DFT results

| formula | symmetry | system | functional | remark | result | experiment |
|---|---|---|---|---|---|---|
| Sb2S2Se | R-3m | - | PET-MAD-S 1.6+D3(BJ) (machine-learned potential) | without LO-TO splitting | highest optical phonon frequency at Γ 281 cm⁻¹ | - |
| NbTeSe | P-3m1 | - | rMS-RPBEl | doubtful: it includes the strain energy of another functional's geometry | enthalpy of formation -0.6 eV atom⁻¹ | - |
| Ni2Si2Ta | I4/mmm, #139 | - | SevenNet-l3i5 (machine-learned potential) | - | enthalpy of formation -0.5 eV atom⁻¹ | - |
| K2MoOCl5 | I4mm | -1% uniaxial strain along [100] | PBEsol | - | hole eff. mass (directional harmonic avg.) 1.933 m0; maximum spin magnetic moment on a single atom 0.809 Bohr magnetons; E_strain 0.200 meV/atom; applied uniaxial stress (σ > 0 for tension) -0.202 GPa | - |
| AgBSe2 | I-42d, #122 | - | RPA@r2SCAN | doubtful: it includes the strain energy of another functional's geometry | enthalpy of formation -0.2 eV atom⁻¹ | - |
| PdNi2AuIn6 | Pm | - | SG4 | - | density of states N(E) averaged over approximately EF ± 0.2 eV 0.263 states/eV per atom | - |
| AlSe4W | Cmmm, #65 | - | LDA | - | density of states N(E) averaged over approximately EF ± 0.2 eV 0.726 states/eV per atom | - |
| BaLa2O4 | Cmcm, #63 | - | PBEsol | - | computed minimum vertical band gap 2.608 eV | - |
| germanium-III | - | +0.5% biaxial strain parallel to (001) | HSE06 | - | computed minimum vertical band gap 0.990 eV; hole eff. mass (directional harmonic avg.) 0.314 m0 | unstrained Ge (Fd-3m): hole mass = 0.3 m_e (density-of-states) |
| Al2Co2CuHfIr2 | P-4m2, #115 | -1.5% biaxial strain parallel to (001) | r2SCAN | - | density of states N(E) averaged over approximately EF ± 0.2 eV 0.376 states/eV per atom; E_strain 5.027 meV/atom; mean in-plane stress σ∥ (positive = tensile) -3.632 GPa | - |
| AlO3Ti | Pnma, #62 | +4.5% biaxial strain parallel to (001) | PBEsol | - | density of states N(E) averaged over approximately EF ± 0.4 eV 0.437 states/eV per atom; spin polarization ratio near the Fermi energy 97.35 %; maximum spin magnetic moment on a single atom 0.905 Bohr magnetons; E_strain 44.23 meV/atom; mean in-plane stress σ∥ (positive = tensile) 16.55 GPa | - |
| FeLu4Mg3 | P4/mmm, #123 | - | PBEsol | - | density of states N(E) averaged over approximately EF ± 0.2 eV 0.750 states/eV per atom; G_VRH 30.99 GPa; polycrystalline Young's modulus (Hill) 78.21 GPa; stiffness matrix element C11 114.7 GPa; stiffness matrix element C12 18.99 GPa; stiffness matrix element C13 40.86 GPa | - |